Al2O3 on the cation-terminated (001) face of In0.5Ga0.5As, O atom (bonded to 2 Al at 1.73 to 1.83 Å with an angle of 131°; 4.6 Å from the defect's centre; 2.7 Å into the amorphous Al2O3 from the interface) at an As vacancy (charge +3; 1.9 Å into the In0.5Ga0.5As from the interface) in a stack
functional: PBEsol ΔSCF on HSE06 geometries
remark: atoms' shifts narrowly missed their lab check; one small model of the interface; the alloy is an ordered stand-in; includes a wider rearrangement of the stack; a bond of the stack has broken
final-state (screening) part of the O 1s shift (relative to the mean line inside the amorphous Al2O3 without the defect): -0.51 eV

ZnO(0001) (wurtzite, hydroxylated, 5.6 bridging OH/nm²), surface O atom (bonded to 2 Zn, and to Zn of the adsorbate; 0.2 Å above the adsorbate-free surface's top heavy atom) beside the adsorbed product of the step O-ZnEt* + H2O → O-Zn(OH)* + C2H6 (earlier: ZnEt2 binds at O-H and loses Et as C2H6), θ = 0.92 nm⁻²
functional: r2SCAN ΔSCF on r2SCAN+rVV10 geometries
remark: its lab check passed, but had no case like this; the slab has an unscreened polarization field; the product may have lower forms
final-state (screening) part of the O 1s shift (relative to the substrate's own line): -0.09 eV

HfO2 on SiO2/Si(001), O atom (bonded to 2 Si at 1.63 to 1.64 Å with an angle of 136°; 2.5 Å from the defect's centre; 0.6 Å into the amorphous SiO2 from the Si/SiO2 interface at the channel's upper face) at interstitial H (charge +1; 1.3 Å into the amorphous SiO2 from the Si/SiO2 interface at the channel's upper face) in a stack
functional: PBEsol ΔSCF on HSE06 geometries
remark: atoms' shifts narrowly missed their lab check; one small model of the interface
final-state (screening) part of the O 1s shift (relative to the same atom without the defect): -0.24 eV

amorphous ZrO2 on an amorphous Al2O3 substrate, O atom (bonded to 3 Zr at 2.09 to 2.20 Å; 3.2 Å from the defect's centre; 2.5 Å into the amorphous ZrO2 from the interface) at an O vacancy (charge +2; 0.3 Å into the amorphous Al2O3 from the interface) in a stack
functional: PBEsol ΔSCF on HSE06 geometries
remark: atoms' shifts narrowly missed their lab check; one small model of the interface; includes a wider rearrangement of the stack; atoms move off their sites; the defect has rebonded away from its first site
final-state (screening) part of the O 1s shift (relative to the same atom without the defect): -0.04 eV

alpha-quartz silica, V(O)-B(Si), charge +1, atom: O with 3 Si at 1.77 to 1.82 Å, 1.8 Å from the defect
functional: r2SCAN ΔSCF
remark: such values missed their lab check
final-state (screening) part of the O 1s shift (relative to the perfect crystal): -0.39 eV

orthorhombic-phase (100) HfO2 on top of a-SiO2, O atom (bonded to 2 Si at 1.58 to 1.82 Å with an angle of 89°; 2.4 Å from the defect's centre; 2.3 Å into the amorphous SiO2 from the interface) at interstitial O (charge -2; 4.1 Å into the amorphous SiO2 from the interface) in a stack
functional: PBEsol ΔSCF on HSE06 geometries
remark: atoms' shifts narrowly missed their lab check; one small model of the interface; atoms move off their sites; includes this model's interface dipole
final-state (screening) part of the O 1s shift (relative to the mean line inside the orthorhombic HfO2 without the defect): 1.17 eV

nitrided SiO2 layer on the basal faces of 4H-SiC, O atom (bonded to 3 Si at 1.82 to 1.86 Å; 4.2 Å from the defect's centre; 1.0 Å into the amorphous SiO2 from the interface at the Si face (0001) of 4H-SiC) at an O vacancy (charge +2; 3.0 Å into the amorphous SiO2 from the interface at the Si face (0001) of 4H-SiC) in a stack
functional: PBEsol ΔSCF on HSE06 geometries
remark: atoms' shifts narrowly missed their lab check; one small model of the interface
final-state (screening) part of the O 1s shift (relative to the same atom without the defect): -0.42 eV

slab of GaN with SiO2-covered polar faces, O atom (bonded to 1 Si at 1.58 Å and 1 Ga at 1.81 Å with an angle of 133°; 2.9 Å from the defect's centre; 3.2 Å into the amorphous SiO2 from the interface at the N face (000-1) of GaN) at interstitial H (charge -1; 4.0 Å into the amorphous SiO2 from the interface at the N face (000-1) of GaN) in a stack
functional: PBEsol ΔSCF on HSE06 geometries
remark: atoms' shifts narrowly missed their lab check; one small model of the interface; atoms move off their sites
final-state (screening) part of the O 1s shift (relative to the mean line inside the amorphous SiO2 without the defect): -0.63 eV